Task: estimate the rev-vdW-DF2 result for H2 on Mo(110) with preadsorbed ethylbenzene (1.1 molecules/nm²) (1.75 nm² cell, PhEt: ethylbenzene) (remark: it may split as it lands).
Answer: shortest bond from adsorbate H to surface Mo 1.91 Å and H-H bond length within the adsorbate 0.87 Å

Task: estimate the rev-vdW-DF2 result for the H adatom on Si-terminated tetragonal MoSi2(112) at an initial Cl coverage of 8.1 nm⁻² (A = 1.24 nm²) (remark: the surface itself rearranges; the layer has a lower arrangement that the search missed; may include a further rebuilding of the surface).
Answer: shortest bond from adsorbate H to surface Mo 1.76 Å and shortest bond from adsorbate H to surface Si 1.81 Å